Computed values

We ran HSE06 hybrid DFT on the neutral In vacancy (next to 6 As) in rhombohedral In4PAs3 in R-3m (32-atom cell) and found that its density of states within about 0.4 eV of the Fermi level is 0.451 states/eV per atom.